Calculated properties

formula, case, theory, remark, number of broken back bonds in the cell
"hydroxylated wurtzite ZnO(0001) bearing 5.6 μ-OH per nm², after Cl replaced 3.7 OH per nm²", surface unit cell of 1.08 nm², r2SCAN+rVV10, the polar slab has an unscreened field, 0.0